Relaxed structures from a DFT study of the reaction Rh(CH2CHCH2)(CO)2* → Rh(CH2CHCH2)(CO)* + CO* on Al/Rh-terminated RhAl(110) precovered with 2.0 CH3CH(CH2)CH3 per nm²

They can include metastable forms and reference structures, such as a clean host or a free molecule. Learned potentials proposed many of the starting structures, and made any amorphous part.

A slab (Al32C8H18Rh32), relaxed in rev-vdW-DF2 with the first 32 atoms held:
90
Lattice="10.3569 0 0 -3.4523 9.7646 0 0 0 25" pbc="T T F"
Rh 0.863 1.221 6
Al 3.452 1.221 6
Rh 6.042 1.221 6
Al 8.631 1.221 6
Al 0 3.662 6
Rh 2.589 3.662 6
Al 5.178 3.662 6
Rh 7.768 3.662 6
Rh -0.863 6.103 6
Al 1.726 6.103 6
Rh 4.315 6.103 6
Al 6.905 6.103 6
Al -1.726 8.544 6
Rh 0.863 8.544 6
Al 3.452 8.544 6
Rh 6.042 8.544 6
Al 0 0 8.114
Rh 2.589 0 8.114
Al 5.178 0 8.114
Rh 7.768 0 8.114
Rh -0.863 2.441 8.114
Al 1.726 2.441 8.114
Rh 4.315 2.441 8.114
Al 6.905 2.441 8.114
Al -1.726 4.882 8.114
Rh 0.863 4.882 8.114
Al 3.452 4.882 8.114
Rh 6.042 4.882 8.114
Rh -2.589 7.324 8.114
Al 0 7.324 8.114
Rh 2.589 7.324 8.114
Al 5.179 7.324 8.114
Rh 0.855 1.223 10.177
Rh 6.032 1.233 10.171
Al 8.632 1.215 10.238
Rh 2.617 3.638 10.18
Al 0 3.654 10.242
Rh 7.764 3.663 10.188
Rh -0.851 6.111 10.208
Al 1.719 6.096 10.247
Rh 4.308 6.111 10.205
Al 6.911 6.104 10.247
Al -1.723 8.543 10.246
Rh 0.875 8.528 10.216
Rh 6.047 8.54 10.181
Al 3.451 1.217 10.254
Al 5.186 3.661 10.268
Al 3.456 8.536 10.263
Rh 2.584 0.006 12.231
Rh 7.773 0.013 12.242
Rh 0.891 4.824 12.225
Al 5.206 0.023 12.316
Rh 9.48 2.425 12.256
Rh 6.055 4.886 12.272
Rh 2.621 7.227 12.313
Rh -2.573 7.32 12.252
Al 1.716 2.423 12.412
Rh 4.323 2.436 12.384
Al 6.909 2.426 12.424
Al 3.468 4.823 12.369
Al -1.708 4.87 12.389
Al 5.197 7.346 12.409
Al -3.449 9.764 12.441
Al 0.002 7.348 12.57
C 1.145 7.323 14.327
H 2.281 7.41 14.302
H 5.813 4.738 14.431
C 4.439 2.232 14.575
H 3.607 1.55 14.811
H 0.906 5.212 14.761
H 0.866 8.3 14.77
H 5.362 1.692 14.855
H -1.356 6.301 15.021
H 3.475 4.097 15.097
C 0.817 6.177 15.311
C 4.326 3.483 15.453
C 5.582 4.346 15.455
H 6.463 3.768 15.78
C -0.613 6.297 15.837
H 5.48 5.226 16.11
H 2.848 6.071 16.113
H -0.737 7.241 16.394
H -0.857 5.465 16.515
C 1.812 6.16 16.474
H 3.06 2.491 16.938
C 4.004 3.053 16.896
H 1.737 7.098 17.05
H 1.615 5.322 17.161
H 4.804 2.404 17.29
H 3.915 3.925 17.563
